Simulation summary

A15 Ti3Ir in Pm-3n, [111] axis strained uniaxially by -0.8% by GGA-PBE -> density of states within about 0.2 eV of the Fermi energy 1.364 states/eV per atom, E(ε) − E(0) -0.363 meV per atom, uniaxial tensile stress (negative in compression) 0.452 GPa
indium monotelluride (InTe), 2D form, with the lattice vectors of InSe by GGA-PBE -> electron affinity χ 3.78 eV
YSc2GaN4 in Cm by GGA-PBEsol -> harmonic mean of the directional hole effective masses 0.616 m0
GeSiO4 in C2 by SevenNet-0 (machine-learned potential) -> heat of formation -2.24 eV atom⁻¹